DFT results

Within PET-MAD-S 1.6 (machine-learned potential), Sc$_2$Zr$_2$SiGe$_3$As$_4$ (space group Fmm2) is found to have a transverse speed of sound in a polycrystal of 2.331 km/s and an elastic Debye temperature of 291.9 K.